DFT results

| compound | space group | method | V/N [A^3/atom] |
|---|---|---|---|
| Sr3Pd2Al | P21/c | r2SCAN meta-GGA | 28.8 |
| Ba2 Cr2 Cu1 F14 Zn1 | #15 | r²SCAN+U | 13.0 |
| Cs4 I1 O5 | #79 | r²SCAN+rVV10 | 22.9 |
| Sc1 Y1 Zn2 | #123 | r2SCAN meta-GGA | 20.6 |
| As1 C2 Ta4 Zn1 | #187 | r2SCAN meta-GGA | 14.2 |
| cubic CsLiMoO₄ | - | r2SCAN meta-GGA | 21.3 |
| As5 Cl1 Sr8 | #82 | r²SCAN+rVV10 | 29.8 |
| Ir1 Mg2 Y1 | #62 | r2SCAN meta-GGA | 21.3 |
| Cd2 Fr2 O3 | #12 | r2SCAN meta-GGA | 22.6 |
| Cs3ScO3 | P21/c | r²SCAN+rVV10 | 24.2 |
| Ca3MgZn3 | C2/m | r2SCAN meta-GGA | 25.8 |
| SrLa2 | P-3m1 | r2SCAN meta-GGA | 44.4 |
| Co1 Ir1 Sc1 Si2 | #119 | r2SCAN meta-GGA | 14.6 |
| C₁₆H₁₄O₄S₂ | #2 | r²SCAN+rVV10 | 10.1 |
| Sc1 Te3 Y1 | #11 | r²SCAN+rVV10 | 32.5 |
| Ni1 Zn2 | #63 | r2SCAN meta-GGA | 12.2 |